Calculated properties

formula  system  method  remark  binding energy Eb of the oxygen 1s level with respect to the vacuum level of the surface without adsorbates (calibrated to one measured line) [eV]  O 1s BE shift from the substrate signal [eV]
hydroxylated monoclinic HfO2(-111), with 2.3 terminal OH and 2.3 bridging OH per nm²  O atom (in C2CoNO3; bonded to C; one of 2 alike) of the adsorbed product of the step Co(CO)3(NO) → Co(CO)2(NO)* + CO, coverage 0.76 per nm²  HSE06 ΔSCF on r2SCAN+rVV10 geometries  its lab check passed, but had no case like this; the product may have lower forms; less sure, as electrons probably drifted into a level that the hole pulls down  538.40  3.21
amorphous SiO2 bearing 2.1 trimethylsiloxy (OSiMe3) groups and 2.1 OH per nm²  O atom (in C4H8O; bonded to C, and to Si of the surface) of reacted butanal (turned into C5H11O (with CH3 from the slab, on Si)), coverage 0.69 per nm²  HSE06 ΔSCF on r2SCAN+rVV10 geometries  its lab check passed, but had no case like this; one small patch, and a learned potential made the glass; the surface is metastable, as it has a lower form; other products may be lower  536.51  -1.03